## (110) tetragonal BTaO4 surface (I41/amd), 8.8 Å film
SevenNet-0 (machine-learned potential) results
surface formation energy: 1.35 J m⁻²

## rhombohedral ordered Ga0.8Al0.2N (R3m), silicon on the gallium site (site 2 of 4), 1 in 16
PBEsol results
unit cell dimension a: 3.160 angstrom
cell length c: 38.68 angstrom
average nearest-neighbor distance at the 4-coordinate dopant site: 1.794 angstrom
ΔV_atom/V_atom: -0.296 %

## MgSc2Ga2 (P4/mbm)
LDA results
average DOS within approximately ±0.4 eV of the Fermi level: 0.703 states/eV per atom

## MnReS4 (P-1)
PBE+D3(BJ) results
calculated direct band gap: 0.705 eV

## monoclinic In2Sc2Cd2O7N (Cm), close pair
PBE results
calculated widest gap in the density of states around E_F: 0.899 eV
calculated electronic gap between occupied and empty levels: 0.000 eV

## (010) monoclinic ordered In0.5Al0.25Ga0.25P surface (Cm), 4.0 Å film
PBE results
surface formation energy: 0.53 J m⁻²

## (010) orthorhombic ordered Ge0.5Sn0.5O2 surface (Cmmm), 13.1 Å film
HSE06@PBE results
EA: 6.28 eV

## tetragonal Pd5InAs (P4/mmm), platinum on the palladium site (12-fold site), 1 in 20
LDA results
average DOS within approximately ±0.4 eV of the Fermi level: 0.217 states/eV per atom